DFT results

crystal  symmetry  case  method  remark  result
tetragonal Pd3Ti  I4/mmm, #139  -  DFT-PBEsol  -  mean density of states in a window of roughly ±0.2 eV centred on E_F 0.541 states/eV per atom; Fermi velocity averaged over the Fermi surface 3.458 10⁵ m/s; Drude plasma energy ħω_p averaged over directions 3.901 eV; bare in-plane plasma frequency ω_p,ab 3.655 eV; intraband plasma energy for polarisation parallel to the c axis 4.352 eV; (ρλ)_avg over directions 14.81 10⁻¹⁶ Ω m²
triclinic PCl2Br  P1, #1  -  HSE06+D3(BJ)  without LO-TO splitting  ω_max(Γ) 488 1/cm
HfPd5  Cmmm  -  DFT-r2SCAN  -  theoretical density 12.64 g cm⁻³; average distance from each atom to its closest neighbor 2.774 Å; lattice constant a 3.996 Å; b-axis lattice constant 11.70 Å; c 3.992 Å; ⟨d⟩ from the Hf site to its 12 NNs 2.793 Å
tetragonal GaYN2  P-4m2, #115  +1% [100] uniaxial strain, lateral dimensions fixed  DFT-r2SCAN  -  elastic strain energy 0.961 meV/atom; uniaxial stress (tension positive) 2.274 GPa
ilmenite-type NiMnO3  -  -1% (0001) biaxial strain  DFT-HSE06  -  frequency of the lowest Γ-point optical mode (negative values denote imaginary frequencies) 196.7 1/cm
monoclinic NiAlLa2O6  C2/m, #12  -  DFT-PBEsol  -  mean atomic volume 11.0 Å3/atom
tetragonal AlInMgSe4  I-4, #82  (110) plane strained biaxially by +1.5%, remaining dimensions unchanged  DFT-HSE06  -  calculated min. direct gap 2.766 eV
orthorhombic PdCs2S2  Immm, #71  -  DFT-r2SCAN  -  harmonic average of the effective mass of holes over crystal directions 1.237 m0
tetragonal Nb2TaHfGe2  I4mm, #107  -  DFT-HSE06  -  mean atomic volume 17.6 Å3/atom
CdSnZn2Te4  I-4  +1.5% uniaxial strain along [001]  r2SCAN+D3(BJ)-ATM  -  elastic strain energy 0.384 meV/atom; uniaxial stress (tension positive) 0.248 GPa
trigonal Ga2Cu2YMg  P-3m1, #164  in the MgYIr2Ga2 lattice  DFT-PBEsol  -  ρλ along the c-axis 8.890 10⁻¹⁶ Ω m²
tetragonal GaNiMg  I4mm, #107  -  DFT-HSE06  -  calculated bandgap energy 0.00 eV